Simulation summary

| formula | case | method | remark | integrated IR absorption intensity per cell, polarised along the surface normal [km/mol] |
|---|---|---|---|---|
| Si(100)-(2×1), with one H on each dimer atom | band of the Si-H stretch of SiH bonded to three Si (one mode per cell) at the reacting site after the step Si-H* + SiMe3Cl → Si-SiMe3* + HCl, 1.2 nm² cell | DFT-PBEsol | not checked against measurements; the product may have lower forms | 9.6 |